DFT results

At the DFT (r2SCAN) level, PbF3 in P1, no. 1 shows a ρ_calc of 7.42 g/cm^3 and a cohesive energy of the solid of 3.65 eV/atom. According to DFT (LDA), K5As2O4(N3)3 in Cm, no. 8 has a net magnetization of 0.00 μB per atom.